When Y5MgIn4 (P4/mmm) is calculated with DFT-r2SCAN, the imaginary part of the interband dielectric function at 0.5 eV is 14, the imaginary part of the interband dielectric function at 0.75 eV is 15, the imaginary part of the interband dielectric function at 1 eV is 41, the imaginary part of the interband dielectric function at 1.25 eV is 42, the imaginary part of the interband dielectric function at 1.5 eV is 35 and the imaginary part of the interband dielectric function at 2 eV is 24.
When Mg₄NiRh₃ (No. 166) is calculated with DFT-r2SCAN, the imaginary part of the interband dielectric function at 3 eV is 8.2 and the imaginary part of the interband dielectric function at 5 eV is 5.9.
We ran DFT-r2SCAN on Co₃AuSi₆ (No. 166) and found that its imaginary part of the interband dielectric function at 3 eV is 11 and its imaginary part of the interband dielectric function at 5 eV is 11.
We ran DFT-r2SCAN on Ca₂AgAu₆ (No. 164) and found that its real dielectric function ε1(633 nm) is -12 and its Im(ε) at 633 nm is 11.